CaGeC (space group P4/nmm) / LDA / calculated band gap E<sub>g</sub> 0.00 eV
Fr2K2OBr2 (space group I4/mmm) / HSE06 / calculated band gap E<sub>g</sub> 2.20 eV
Ba2Rh2Si3Ge3 (space group C2), -1.5% uniaxial strain along [001] / HSE06 / calculated band gap E<sub>g</sub> 0.00 eV
AgPtY<sub>2</sub> (space group Fm-3m) / HSE06 / calculated band gap E<sub>g</sub> 0.00 eV